CuAl2 [I4/mcm], Ta on Cu's site / DFT (PBEsol) (remark: not checked against measurements) / ΔE$_{f}$ relative to the most stable Ta site (Cu-rich limit set by E$_{f}$ = 0 for a native defect): 1.94 eV / ΔE$_{f}$ relative to the most stable Ta site (Al-rich limit set by E$_{f}$ = 0 for a native defect): 0.61 eV / relative formation energy of Ta (most stable site = 0) at chemical potentials midway between the two limits: 1.28 eV
cubic RuAl [No. 221], point defect $\mathrm{Ta_{Al}}$ / r2SCAN meta-GGA (remark: not checked against measurements) / ΔE$_{f}$ relative to the most stable Ta site (Ru-rich limit set by E$_{f}$ = 0 for a native defect): 0.00 eV / ΔE$_{f}$ relative to the most stable Ta site (Al-rich limit set by E$_{f}$ = 0 for a native defect): 0.00 eV / relative formation energy of Ta (most stable site = 0) at chemical potentials midway between the two limits: 0.00 eV
tetragonal MoSi$_{2}$ [No. 139], point defect $\mathrm{Ta_{Mo}}$ / r2SCAN meta-GGA (remark: not checked against measurements) / ΔE$_{f}$ relative to the most stable Ta site (Mo-rich limit set by E$_{f}$ = 0 for a native defect): 1.65 eV / ΔE$_{f}$ relative to the most stable Ta site (Si-rich limit set by E$_{f}$ = 0 for a native defect): 0.00 eV / relative formation energy of Ta (most stable site = 0) at chemical potentials midway between the two limits: 0.00 eV
cubic CoSi$_{2}$ [No. 225], point defect $\mathrm{Ta_{i}}$ / r2SCAN meta-GGA (remark: not checked against measurements) / ΔE$_{f}$ relative to the most stable Ta site (Co-rich limit set by E$_{f}$ = 0 for a native defect): 0.00 eV / ΔE$_{f}$ relative to the most stable Ta site (Si-rich limit set by E$_{f}$ = 0 for a native defect): 0.00 eV / relative formation energy of Ta (most stable site = 0) at chemical potentials midway between the two limits: 0.00 eV